{"formula": "β-Ga2O3", "sg": "C2/m", "case": "Si on Ga's site, charge +1, at a 4-fold site of Ga, Cs symmetry, local vibrational mode: the highest of 4, mainly a stretch of O-Si", "xc": "r²SCAN", "remark": "its lab check passed, but had no case like this", "Δω_harm (²⁸Si→³⁰Si at defect Si) [cm^-1]": -10.7, "change in harmonic vibrational frequency on ¹⁸O labelling of one ¹⁶O lying 1.65 Å from the Si of the defect [cm^-1]": -18.0}
{"formula": "Rh", "sg": "Fm-3m", "case": "substrate-free layer, 1.76 nm thick, parallel to the (111) plane, 8 atomic planes, ordered array of 8 N adatoms per nm² on the upper surface, at 300 K, current flow in the [10-1] direction", "xc": "RPBE on rescaled r²SCAN geometries", "remark": "not checked against measurements; functionals differ widely on its moments", "Sharvin conductance per unit width with EF shifted by -0.2 eV [G₀/nm]": 35.5, "Sharvin conductance per unit width with EF shifted by -0.1 eV [G₀/nm]": 36.4, "Sharvin conductance per unit width with EF shifted by +0.1 eV [G₀/nm]": 33.5, "Sharvin conductance per unit width with EF shifted by +0.2 eV [G₀/nm]": 32.5}